DFT results

yellow-phase CsSnI3 [Pnma], (012) surface; r2SCAN+rVV10; surface energy per unit area: 0.24 J m⁻²
PrSnGe (1 7 0) [Cmcm]; r2SCAN+rVV10; surface energy per unit area: 0.98 J m⁻²
Ca₃Ga₂Ge₃O₁₂ garnet (1 0 0); r2SCAN (remark: may be polar); surface energy per unit area: 1.50 J m⁻²
Ba₃MgSb₂O₉ (101̄2) [P6₃/mmc]; r2SCAN; surface energy per unit area: 1.14 J m⁻²
Sr₂NbO₄ (0 0 1) [I4/mmm]; r2SCAN; surface energy per unit area: 0.87 J m⁻²
HfVIr [Imma], (031) surface; r2SCAN; surface energy per unit area: 3.03 J m⁻²
YCu2Sb2 [P4/nmm], (103) surface; r2SCAN; surface energy per unit area: 0.31 J m⁻²
Mg₂HgTe₃ (0 1 0) [Cc]; r2SCAN+rVV10; surface energy per unit area: 0.36 J m⁻²
Ni2HfGe [Cmcm], (130) surface, no spin; r2SCAN; surface energy per unit area: 1.93 J m⁻²
AgRhO2 [P63/mmc], (0001) surface; r2SCAN+U+rVV10 (remark: may be polar); surface energy per unit area: 1.37 J m⁻²
Ba2PbO4 [Pbam], (011) surface; r2SCAN; surface energy per unit area: 0.58 J m⁻²
Sr₂MgCu₂ (0 1 3) [Immm]; r2SCAN+rVV10; surface energy per unit area: 0.72 J m⁻²
Bi₂In₃GaS₉ (1 0 1) [P2₁/m]; r2SCAN+rVV10; surface energy per unit area: 0.38 J m⁻²
NiGeSb (1 0 1̄) [P2₁/c], no spin; r2SCAN; surface energy per unit area: 0.83 J m⁻²
B33 HfPt (1 1 1); r2SCAN; surface energy per unit area: 1.72 J m⁻²
RbK₃Li₁₂Si₄O₁₆ (1 3 0) [I4/m]; r2SCAN; surface energy per unit area: 0.75 J m⁻²